Sr3CdO4 (#221) by r²SCAN => density 5.65 g/cm³, energy above competing phases 39 meV/atom, cohesive energy 4.74 eV/atom
AgHg2AlS4 (#121) by HSE => lattice thermal conductivity in its best direction at 300 K by the Boltzmann equation in HSE06 0.90 W/(m K)
Ag2GaBSe4 (I-4) by an optimally tuned hybrid (PBE-based) => tuned share of exact exchange at short range 30.2 %, spread of the Wannier function that it's tuned on 2.41 Å²
YCu4Si2 (P42/mnm), (221) surface by r²SCAN => surface energy 1.47 J/m²
Sc4BS3 (R-3m), spin-orbit: if heavy by anisotropic Eliashberg theory in r2SCAN => superconducting temperature by anisotropic Eliashberg theory in r2SCAN, with any correction for spin-orbit coupling 15.2 K
TiPo (P63/mmc) by r²SCAN => shear modulus 28 GPa, Young's modulus 72 GPa
AuZnGa (F-43m) by r²SCAN => shear modulus 12 GPa, Young's modulus 34 GPa
CaHfNi2 (#225) by r²SCAN => magnetic moment 0.00 μB per atom
PdSnSe3 (#12) by r2SCAN+rVV10 => magnetic moment 0.00 μB per atom
Cs2Cu2ZrS4 (C222) by r2SCAN+rVV10 => shear modulus 23 GPa, Young's modulus 57 GPa
ZrTa2B4 (#71), compare: mixture by LDA against the same mixture relaxed again => energy in LDA above the mixture of its competing phases 22 meV per atom
LaCoSi2 (#63) by r²SCAN => magnetic moment 0.00 μB per atom
Pd3CuGa4 (#146) by r²SCAN => magnetic moment 0.00 μB per atom
PrNiZn4 (#187) by r²SCAN => density 7.70 g/cm³, energy above competing phases 3 meV/atom, states at Fermi level 0.52 per eV per atom
tin sesquioxide (Sn2O3) (#14) by vdW-DF3-opt2 => volume 15.4 Å³ per atom
ordered Mg0.5Hg0.5O (#166) by r2SCANh => computed band gap 3.13 eV
zinc-blende magnesium telluride (211) by r²SCAN => surface energy 0.54 J/m²
TlBa2NbO6 (#12) by HSE => computed least direct gap 3.75 eV, computed band gap with spin-orbit coupling 3.51 eV
Cu2CdGeSe3S (#8) by Boltzmann equation in r2SCAN => share of the lattice thermal conductivity that is tunnelling between modes at 300 K by the Boltzmann equation in r2SCAN 2.60 %, ratio of the best direction's lattice thermal conductivity to the worst's at 300 K by the Boltzmann equation in r2SCAN 1.21, lattice thermal conductivity in its worst direction at 300 K by the Boltzmann equation in r2SCAN 3.64 W/(m K), mean width of the phonons, as a share of their frequency, at 300 K by the Boltzmann equation in r2SCAN 3.57 %, mean lattice thermal conductivity at 300 K by the Boltzmann equation in r2SCAN 3.99 W/(m K)
fcc Y (Fm-3m) by G₀W₀@r2SCAN => lifetime of electrons at 2 eV by G0W0 2.64 fs, inelastic mean free path of electrons at 2 eV by G0W0 1.0 nm, inelastic mean free path of electrons at 5 eV by G0W0 0.4 nm, lifetime of holes at 2 eV by G0W0 1.4 fs, inelastic mean free path of holes at 2 eV by G0W0 0.8 nm
LiNiMnO4 (#74) by Boltzmann equation in r2SCAN+U => share of the lattice thermal conductivity that is tunnelling between modes at 300 K by the Boltzmann equation in r2SCAN+U 1.80 %, mean width of the phonons, as a share of their frequency, at 300 K by the Boltzmann equation in r2SCAN+U 0.79 %
potassium heptafluoroprotactinate(V) (K2PaF7) (#15) by r2SCAN+rVV10 => shear modulus 16 GPa, Young's modulus 44 GPa
CsSb2S4 (10-2) (#2) by r2SCAN+rVV10 => surface energy 0.33 J/m²
Al2VO5 (#63) by HSE => computed least direct gap 2.25 eV
Ba2Hf7O16 (#148) by PBE0 => electronic permittivity 4.09, lowest optical vibration at Γ 88 cm⁻¹, highest vibration at Γ, with the longitudinal shift 779 cm⁻¹
CaSn2Sb2 (#166), start: r²SCAN by G₀W₀@r2SCAN => lifetime of electrons at 2 eV by G0W0 18.5 fs, inelastic mean free path of electrons at 2 eV by G0W0 8.6 nm, lifetime of holes at 2 eV by G0W0 23.2 fs, inelastic mean free path of holes at 2 eV by G0W0 11.4 nm, inelastic mean free path of electrons at 5 eV by G0W0 1.4 nm
Li2BaPb3 (20-21) (#191) by r²SCAN => surface energy 0.52 J/m²
MgZn2Se3 (#44) by r²SCAN => electronic permittivity by r2SCAN 5.56
La2InTe (#225) by r²SCAN => density 6.87 g/cm³, energy above competing phases 350 meV/atom, cohesive energy 4.04 eV/atom, states at Fermi level 1.18 per eV per atom
Ag2Ga2TeS3 (#5) by r2SCAN+rVV10 => volume 23.2 Å³ per atom
GdBiTe3 (#160) by r2SCAN+rVV10 => density 7.13 g/cm³, energy above competing phases 30 meV/atom, cohesive energy 3.80 eV/atom
HgCd2SeS2 (#36) by a model fitted to full electron-phonon transport (PBEsol, on bands fitted to HSE06's) => best power factor with electrons, as a mean over directions, by a model fitted to full matrix elements 5.5 μW/(cm K²)